Calculated properties

| compound | symmetry | case | functional | remark | result |
|---|---|---|---|---|---|
| BiInO3 | Cm | - | MS2 | doubtful: it includes the strain energy of another functional's geometry | ΔEf -1.5 eV per atom |
| trigonal NbHfC | P3m1 | - | r²SCAN | - | ΔEf -0.7 eV per atom |
| hexagonal ScAg2Al3 | P6/mmm | on the lattice of ScCu2Al3 | PET-OMat-S (machine-learned potential) | without LO-TO splitting | highest phonon wavenumber at q = 0 (without LO–TO splitting) 521 cm⁻¹ |
| orthorhombic Sc2Ga3N5 | Imm2 | - | PBEsol | - | softest optical mode frequency at q = 0 (negative if unstable) 113.9 cm⁻¹ |
| rhombohedral MgInGaO4 | R3m | -1% biaxial strain in the (0001) plane | PBEsol on HSE06 bands+SOC | - | isotropic average of the electron mobility at T = 300 K 248.8 cm²/Vs; electron mobility μn (avg. in strained plane, T = 300 K) 270.4 cm²/Vs; electron mobility μe normal to the strain plane at 300 K 205.4 cm²/Vs |
| TiVN | P4/nmm | - | vdW-DF3-opt2 | - | density of states within about 0.2 eV of the Fermi energy 0.472 states/eV per atom |
| tetragonal Sc2RuIr | P4/mmm | - | LDA | - | density of states within about 0.2 eV of the Fermi energy 0.385 states/eV per atom; avg. Fermi velocity vF 6.752 10⁵ m/s |
| Sr2VWO6 | Fm-3m | - | r²SCAN | not the ground state | density of states within about 0.2 eV of the Fermi energy 0.287 states/eV per atom; spin polarization near the Fermi level 36.46 %; largest local magnetic moment (spin contribution) 1.850 Bohr magnetons |